Simulation summary

Zn₂GeTe₄ in I4̄2m, no. 121
functional: DFT-HSE06
computed electronic band gap: 1.12 eV